First-principles data

r2SCAN gives TaNb8 (I4/mmm) an elastic shear modulus of 31 GPa and an elastic modulus (E) of 87 GPa.

r2SCAN gives AgCs2S4V (No. 70) an E_f of -1.17 eV/atom.

HSE06 gives defect spinel O8Ti3Zn2 a theoretical electronic band gap of 4.49 eV.

r²SCAN+rVV10 gives Li2SiTe4Zn (No. 121) an elastic shear modulus of 14 GPa and an elastic modulus (E) of 36 GPa.